First-principles data

CH2C(O)CHC(CH2)O adsorbed on Mo(111) / RPBE//rev-vdW-DF2 (remark: the same calculation in rev-vdW-DF2 missed its lab check) / formation energy (against CH4(g), H2O(g) and H2(g)) 5.08 eV